Simulation summary

[r2SCAN with HSE06 band edges] crystalline Ti3MoC4 on amorphous Al2O3 with 4.5 O/nm² between them (remark: a learned potential made the glass; doubtful): hole barrier = 4.139 eV
[r2SCAN with hybrid band edges] a-Be0.9Ti0.1O1.1/4H-SiC interface (remark: a learned potential made the glass): hole barrier = 2.50 eV
[r2SCAN with HSE06 band edges] HfPt on amorphous HfSiO4 (remark: a learned potential made the glass; doubtful): hole barrier = 4.666 eV
[r2SCAN with HSE06 band edges] largely disordered ReZr on amorphous HfO2 with 4.5 O/nm² between them (remark: a learned potential made the glass; doubtful): hole barrier = 4.169 eV
[r2SCAN with HSE06 band edges] MoZr/a-HfO2 (remark: a learned potential made the glass; doubtful): hole barrier = 4.304 eV
[r2SCAN+rVV10 with HSE06 band edges] P63/mcm Ti5Si3(10-10) contact on I23 Bi12SiO20(110) (remark: this method failed a lab check: a barrier's change between two metals on one substrate): hole barrier = 1.27 eV
[r2SCAN with HSE06 band edges] Zn/a-HfO2 (remark: a learned potential made the glass; doubtful): hole barrier = 4.001 eV
[r2SCAN with HSE06 band edges] crystalline V3TiN4/a-ZrO2 (remark: a learned potential made the glass; doubtful): hole barrier = 4.081 eV
[r2SCAN with HSE06 band edges] crystalline Hf/a-HfSiO4, interfacial oxygen 2 nm⁻² (remark: a learned potential made the glass; doubtful): hole barrier = 4.798 eV
[r2SCAN with HSE06 band edges] Mn on amorphous Al2O3 (remark: a learned potential made the glass; doubtful): hole barrier = 4.133 eV
[r2SCAN with HSE06 band edges] crystalline Mo3AlN4 on amorphous Al2O3 with 2 O/nm² between them (remark: a learned potential made the glass; doubtful): hole barrier = 4.105 eV
[r2SCAN with HSE06 band edges] largely disordered Y on amorphous ZrO2 (remark: a learned potential made the glass; doubtful): hole barrier = 4.396 eV
[r2SCAN with HSE06 band edges] largely disordered Sc3Tl/a-HfO2 (remark: a learned potential made the glass; doubtful): hole barrier = 4.537 eV
[r2SCAN with hybrid band edges] a-Si0.7Y0.3O1.13N0.48/GaN interface (remark: a learned potential made the glass): hole barrier = 0.261 eV
[r2SCAN with HSE06 band edges] crystalline Os3Nb on amorphous Al2O3 with 2 O/nm² between them (remark: a learned potential made the glass; doubtful): hole barrier = 3.779 eV
[r2SCAN with HSE06 band edges] crystalline OsRh/a-HfSiO4, interfacial oxygen 7 nm⁻² (remark: a learned potential made the glass; doubtful): hole barrier = 2.609 eV
[r2SCAN with HSE06 band edges] crystalline HfPb on amorphous ZrO2 (remark: a learned potential made the glass; doubtful): hole barrier = 4.185 eV
[r2SCAN with HSE06 band edges] crystalline Ti3W/a-Al2O3, interfacial oxygen 4.5 nm⁻² (remark: a learned potential made the glass; doubtful): hole barrier = 4.463 eV
[r2SCAN with HSE06 band edges] Co3Ti/a-Al2O3 (remark: a learned potential made the glass; doubtful): hole barrier = 4.169 eV
[r2SCAN with HSE06 band edges] crystalline TaZrN2/a-HfSiO4, interfacial oxygen 4.5 nm⁻² (remark: a learned potential made the glass; doubtful): hole barrier = 3.956 eV
[r2SCAN with HSE06 band edges] crystalline Ti3Al/a-Al2O3 (remark: a learned potential made the glass; doubtful): hole barrier = 4.847 eV
[r2SCAN with HSE06 band edges] crystalline Mo3Pt/a-HfO2, interfacial oxygen 4.5 nm⁻² (remark: a learned potential made the glass; doubtful): hole barrier = 3.365 eV
[r2SCAN with HSE06 band edges] crystalline PtTa/a-Al2O3 (remark: a learned potential made the glass; doubtful): hole barrier = 4.266 eV
[r2SCAN+rVV10 with HSE06 band edges] ML BiOBr supported on NbS2 (remark: this method failed a lab check: a barrier's change between two contacts, against spectra): hole barrier = 1.771 eV